Crystal, Symmetry, Case, Theory, Remark, Half-trace of the in-plane stress tensor (compression negative) [GPa]
ordered GaAs0.6Sb0.4, No. 8, "biaxially strained by -2.25% in the (001) plane, cell otherwise fixed", DFT-PBE, -, -3.291
RuNi, No. 166, "biaxially strained by +1.6% in the (0001) plane, cell otherwise fixed", DFT (LDA), doubtful, 11.08
ordered Ta0.75Nb0.25NO, No. 8, under biaxial strain of -3% in the (100) plane, DFT-r2SCAN, -, -10.48
Au2Cu2In3Sn, No. 25, under biaxial strain of +1% in the (010) plane, DFT-r2SCAN, -, 0.247
WTi2ReS8, No. 187, "biaxially strained by +1.6% in the (0001) plane, cell otherwise fixed", PBE+D3(BJ), -, 3.389
Ca2SnTeO6, No. 12, "biaxially strained by +1.5% in the (001) plane, cell otherwise fixed", DFT-PBE, -, 4.101
ordered Si0.5Ge0.5C7, No. 44, "biaxially strained by +1.5% in the (100) plane, cell otherwise fixed", DFT-PBE, -, 11.77
Au4InBi, No. 146, under biaxial strain of -4.5% in the (0001) plane, DFT-PBEsol, -, -8.030
PdAuSn8, No. 21, under biaxial strain of -1.5% in the (100) plane, DFT-PBE, -, -1.317
CdZn5O6, Cm, -1.2% biaxial strain in the (100) plane, DFT (LDA), -, -2.627
ordered InSb0.6As0.4, No. 119, "biaxially strained by -2.25% in the (001) plane, cell otherwise fixed", vdW-DF2, -, -1.676
ordered In0.4Ga0.6Sb, No. 119, "biaxially strained by +2.4% in the (001) plane, cell otherwise fixed", DFT-PBEsol, -, 2.266
SnGe2SiO8, C2/m, +3% biaxial strain in the (001) plane, DFT (LDA), -, 11.66
ScCu2InO4, No. 164, under biaxial strain of -3% in the (0001) plane, DFT-PBEsol, doubtful, -6.879
Hg6Si2O7, C2/m, "+2% biaxial strain in the (010) plane, other dimensions held", DFT-PBEsol, -, 4.878
TaTe4, No. 124, under biaxial strain of -3.6% in the (001) plane, DFT-PBE, -, -3.842
Ga3AsSb2, No. 119, under biaxial strain of -3% in the (001) plane, DFT (LDA), -, -3.352
Y3Sc2In3N8, No. 8, under biaxial strain of +3% in the (010) plane, DFT-r2SCAN, -, 10.60
CoNiO2, No. 10, under biaxial strain of -2% in the (010) plane, DFT-PBE, -, -5.498
Cs4RhCuC4, No. 164, "biaxially strained by +4.5% in the (11-20) plane, cell otherwise fixed", DFT-PBEsol, -, 4.904
Yb2RbTlS2Se2, No. 160, under biaxial strain of -3.6% in the (0001) plane, DFT-PBEsol, -, -2.655
anatase HfO2, -, under biaxial strain of -3% in the (001) plane, DFT-PBE, -, -8.464
Ba2TiSnO6, No. 123, under biaxial strain of +3% in the (110) plane, DFT-PBEsol, -, 8.328
LiCuVO4, No. 74, under biaxial strain of -4.5% in the (010) plane, DFT-PBEsol, doubtful, -10.06